At the r2SCAN+rVV10 level, NaRaSb (space group P-62m) shows an electron DOS effective mass of 0.28 m0, an effective density of states for electrons at T = 300 K of 3.7e+18 cm⁻³, a gap to the next-higher conduction band of 0.02 eV, an effective hole mass of 0.33 m0, a DOS effective mass m*_DOS (holes) of 0.45 m0 and a VB effective density of states at 300 K of 7.7e+18 cm⁻³. According to r2SCAN, KNaS (space group Pnma) has an electron DOS effective mass of 0.32 m0, an effective density of states for electrons at T = 300 K of 4.4e+18 cm⁻³, a gap to the next-higher conduction band of 1.38 eV, an effective hole mass of 3.2 m0, a DOS effective mass m*_DOS (holes) of 3.7 m0 and a VB effective density of states at 300 K of 1.8e+20 cm⁻³. According to r2SCAN+U, FeZrTaO6 (space group P4_2nm) has an electron DOS effective mass of 9.6 m0, an effective density of states for electrons at T = 300 K of 7.5e+20 cm⁻³, an energy separation to the next conduction band of the same spin of 0.00 eV, an effective hole mass of 2.1 m0, a DOS effective mass m*_DOS (holes) of 2.1 m0 and a VB effective density of states at 300 K of 7.4e+19 cm⁻³. At the r2SCAN level, Na3MnV3S8 (space group R-3m) shows an electron DOS effective mass of 4.0 m0, an effective density of states for electrons at T = 300 K of 2e+20 cm⁻³, an energy separation to the next conduction band of the same spin of 0.00 eV, a ΔE from CBM to opposite-spin CBM of 0.67 eV, an effective hole mass of 2.7 m0 and a DOS effective mass m*_DOS (holes) of 3.6 m0. According to r2SCAN+U, Fr2CeAgCl6 (space group Fm-3m) has an electron DOS effective mass of 11 m0, an effective density of states for electrons at T = 300 K of 9.2e+20 cm⁻³, an energy separation to the next conduction band of the same spin of 0.00 eV, a ΔE from CBM to opposite-spin CBM of 0.88 eV, a DOS effective mass m*_DOS (holes) of 24 m0 and a VB effective density of states at 300 K of 2.9e+21 cm⁻³. At the r2SCAN+rVV10 level, FrMg4Bi2Sb (space group P4/mmm) shows an electron DOS effective mass of 0.47 m0, an effective density of states for electrons at T = 300 K of 8.1e+18 cm⁻³, a gap to the next-higher conduction band of 0.00 eV, an effective hole mass of 0.93 m0, a DOS effective mass m*_DOS (holes) of 2.6 m0 and a VB effective density of states at 300 K of 1e+20 cm⁻³. At the r2SCAN level, Ba(BF4)F (space group Amm2) shows an electron DOS effective mass of 0.57 m0, an effective density of states for electrons at T = 300 K of 1.1e+19 cm⁻³, a gap to the next-higher conduction band of 1.13 eV, an effective hole mass of 9.0 m0, a DOS effective mass m*_DOS (holes) of 22 m0 and a VB effective density of states at 300 K of 2.6e+21 cm⁻³. According to r2SCAN, Ag3Cr3TiS8 (space group Cm) has an electron DOS effective mass of 4.0 m0, an effective density of states for electrons at T = 300 K of 2e+20 cm⁻³, an energy separation to the next conduction band of the same spin of 0.03 eV, an effective hole mass of 0.68 m0, a DOS effective mass m*_DOS (holes) of 0.78 m0 and a VB effective density of states at 300 K of 1.7e+19 cm⁻³.